Computed values

Q: What does rev-vdW-DF2 give for Mo(C₆H₆)(CO)₃ adsorbed on NH-precovered Mo(110) with 9.1 NH per nm² (1.75 nm² cell) (remark: this method missed its lab check on clean surfaces; the layer rearranges into a lower form than its reference; it may split as it lands)?
A: The change in adsorption energy relative to the clean surface (positive = weaker binding) is 1.53 eV.

Task: estimate the RPBE//rev-vdW-DF2 result for NH₂NH adsorbed on the MeCp-precovered Rh(111) surface (1.9 MeCp/nm²) (1.57 nm² cell) (remark: the same calculation in rev-vdW-DF2 missed its lab check on clean surfaces; the clean surface's cell may differ in width).
Answer: change in adsorption energy relative to the clean surface (positive = weaker binding) 0.47 eV

Task: estimate the optB88-vdW//rev-vdW-DF2 result for CH₃CH₂I adsorbed on ethylbenzene-precovered Ru(0001) (1.3 PhEt/nm²) (1.59 nm² cell, PhEt: ethylbenzene) (remark: the same calculation in rev-vdW-DF2 missed its lab check on clean surfaces; the clean surface's cell may differ in width).
Answer: change in adsorption energy relative to the clean surface (positive = weaker binding) 0.16 eV